Calculations on an inhibitor layer of (diethylamino)trimethylsilane (bound by SiMe3(NEt2) → SiC7H18N* + ½ H2) on bare Ru(0001) slab (surface cell area 1.57 nm²) with optB88-vdW//r²SCAN+rVV10 (remark: r2SCAN+rVV10 missed its lab check on layers' densities and losses; a molecule has in effect broken) yield a reaction energy per additional molecule on increasing the coverage from 0 to 0.6 nm⁻² of -1.28 eV and a reaction energy per additional molecule on increasing the coverage from 0.6 to 1.3 nm⁻² of -0.71 eV.
With HSE06-D3(BJ)//r²SCAN+rVV10, we obtain for an inhibitor layer of acetic acid (bound by AcOH + OH* → C2H3O2* + H2O) on amorphous HfO2 with 6.7 OH per nm² (1.19 nm² cell) (remark: r2SCAN+rVV10 missed its lab check on layers' densities and losses; one patch of a glass that a learned potential made) a reaction energy per additional molecule on increasing the coverage from 5 to 5.9 nm⁻² of 0.11 eV and a reaction energy per additional molecule on increasing the coverage from 5.9 to 6.7 nm⁻² of 0.25 eV.
Calculations on an inhibitor layer of HCOOH (bound by HCOOH + OH* → CHO2* + H2O) on OH-terminated amorphous SiO2 (4.1 OH nm⁻²) (surface cell area 1.45 nm²) with optB88-vdW//r²SCAN+rVV10 (remark: r2SCAN+rVV10 missed its lab check on layers' densities and losses; one patch of a glass that a learned potential made; the full layer is unfavourable at 200 °C and 100 Pa; the slab has a lower form) yield a reaction energy per additional molecule on increasing the coverage from 3.4 to 4.1 nm⁻² of 0.41 eV.
With r²SCAN+rVV10 on rev-vdW-DF2 geometries, we obtain for an ordered monolayer of the alkyne C20H38 (R-C≡CH → RCC* + ½ H2, R = octadecyl) on unmodified copper (100) (remark: not checked against measurements; a small difference, which magnifies errors) a grafting energy per additional molecule between grafting densities of 3.94 and 4.51 nm⁻² (negative = favourable) of -2.2 eV and a grafting energy per additional molecule between grafting densities of 4.51 and 5.26 nm⁻² (negative = favourable) of -2.7 eV.
With optB88-vdW on rev-vdW-DF2 geometries, we obtain for an ordered monolayer of the carboxylic acid C19H38O2 (R-COOH → RCOO* + ½ H2, R = octadecyl) on bare W(110) (remark: not checked against measurements; a small difference, which magnifies errors) a grafting energy per additional molecule between grafting densities of 4.04 and 4.72 nm⁻² (negative = favourable) of -4.8 eV.
With RPBE//r²SCAN+rVV10, we obtain for an inhibitor layer of dichlorodimethylsilane (bound by SiMe2Cl2 → SiC2H6Cl* + Cl*) on TiN(100) (clean surface) (surface cell area 1.78 nm²) (remark: r2SCAN+rVV10 missed its lab check on layers' densities and losses; its electronic state is in doubt) a reaction energy per additional molecule on increasing the coverage from 0 to 0.6 nm⁻² of -0.01 eV, a reaction energy per additional molecule on increasing the coverage from 0.6 to 1.1 nm⁻² of 0.17 eV, a reaction energy per additional molecule on increasing the coverage from 1.1 to 1.7 nm⁻² of 0.35 eV and a reaction energy per additional molecule on increasing the coverage from 1.7 to 2.2 nm⁻² of 2.09 eV.
With r²SCAN+rVV10 on rev-vdW-DF2 geometries, we obtain for an ordered monolayer of the carboxylic acid C9H18O2 (R-COOH → RCOO* + ½ H2, R = octyl) on unmodified cobalt (0001) (remark: not checked against measurements; a small difference, which magnifies errors) a grafting energy per additional molecule between grafting densities of 3.81 and 4.76 nm⁻² (negative = favourable) of -1.7 eV and a grafting energy per additional molecule between grafting densities of 4.76 and 5.44 nm⁻² (negative = favourable) of -1.5 eV.
Calculations on an ordered monolayer of the alkene C8H7F9 (Si-H* + R-CH=CH2 → Si-CH2CH2R*, R = 1H,1H,2H,2H-perfluorohexyl) on H-passivated Si(100)-2×1 surface with H–Si–Si–H dimers with rev-vdW-DF2 (remark: not checked against measurements; a small difference, which magnifies errors) yield a grafting energy per additional molecule between grafting densities of 2.26 and 3.38 nm⁻² (negative = favourable) of -1.8 eV.
With r²SCAN+rVV10 on rev-vdW-DF2 geometries, we obtain for an ordered monolayer of the thiol C8H18S (R-SH → RS* + H*, R = octyl, H* on a surface anion) on bare (101) surface of anatase TiO2 (remark: not checked against measurements; a small difference, which magnifies errors; at one density or more, protons moved, so the layer isn't quite the equation's product) a grafting energy per additional molecule between grafting densities of 2.58 and 3.45 nm⁻² (negative = favourable) of -1.3 eV and a grafting energy per additional molecule between grafting densities of 3.45 and 5.17 nm⁻² (negative = favourable) of -1.6 eV.
With BEEF-vdW on rev-vdW-DF2 geometries, we obtain for an ordered monolayer of the thiol C2H6S (R-SH → RS* + ½ H2, R = ethyl) on unmodified molybdenum (110) (remark: not checked against measurements; a small difference, which magnifies errors) a grafting energy per additional molecule between grafting densities of 3.58 and 4.09 nm⁻² (negative = favourable) of -2.0 eV and a grafting energy per additional molecule between grafting densities of 4.09 and 4.77 nm⁻² (negative = favourable) of -2.0 eV.
Calculations on an ordered monolayer of the phosphonic acid C12H27O3P (R-PO(OH)2 → RPO3H* + ½ H2, R = dodecyl) on bare Ir(111) with optB88-vdW on rev-vdW-DF2 geometries (remark: not checked against measurements; a thicker slab probably binds a little more strongly; a small difference, which magnifies errors) yield a grafting energy per additional molecule between grafting densities of 3.93 and 4.49 nm⁻² (negative = favourable) of -2.0 eV and a grafting energy per additional molecule between grafting densities of 4.49 and 5.24 nm⁻² (negative = favourable) of -2.2 eV.
Calculations on an ordered monolayer of the aminosilane C10H17NSi (O-H* + R-SiMe2(NMe2) → O-SiMe2R* + HNMe2, R = phenyl) on hydroxylated α-Al2O3(0001), with 15.3 bridging OH per nm² with r²SCAN+rVV10 on rev-vdW-DF2 geometries (remark: not checked against measurements; a small difference, which magnifies errors; at one density or more, includes a rearrangement of the surface) yield a grafting energy per additional molecule between grafting densities of 2.56 and 3.41 nm⁻² (negative = favourable) of 4.2 eV.
Calculations on an ordered monolayer of the thiol C12H26S (R-SH → RS* + ½ H2, R = dodecyl) on unmodified gold (111) with optB88-vdW on rev-vdW-DF2 geometries (remark: not checked against measurements; without the metal adatoms that real thiolates bind; without the herringbone reconstruction; a small difference, which magnifies errors) yield a grafting energy per additional molecule between grafting densities of 3.92 and 4.58 nm⁻² (negative = favourable) of -2.2 eV and a grafting energy per additional molecule between grafting densities of 4.58 and 5.49 nm⁻² (negative = favourable) of -1.0 eV.
Calculations on an ordered monolayer of the carboxylic acid C12H24O3 (R-COOH → RCOO* + H*, R = 11-hydroxyundecyl, H* on a surface anion) on bare monoclinic WO3(001) with optB88-vdW on rev-vdW-DF2 geometries (remark: not checked against measurements; a small difference, which magnifies errors; at one density or more, protons moved, so the layer isn't quite the equation's product) yield a grafting energy per additional molecule between grafting densities of 1.84 and 3.69 nm⁻² (negative = favourable) of -2.9 eV.